formula	symmetry	system	method	remark	result
monoclinic HfO2	P21/c	Si on Hf's site next to Sn on Hf's site, in its lowest form at each charge	r²SCAN	its two charges lie on unlike sites or axes; not checked against measurements	(-2/0) transition level above the valence band 3.50 eV; pressure coefficient of the (0/-2) transition level relative to the valence band maximum 39 meV/GPa; d(E<sub>C</sub> − E<sub>T</sub>)/dp, 0/-2 level -34 meV/GPa
the aqueous equilibrium [VO(H2O)5]²⁺ + C4H4O6²⁻ ⇌ [VO(C4H4O6)(H2O)3] + 2 H2O	-	ligand, in any protonation state: L-tartrate	ωB97M-V/C-PCM//B3LYP-D4 with no outer waters	the same calculation in ωB97M-V/SMD missed its lab check	decadic logarithm of the complexation constant at 25 °C 25.2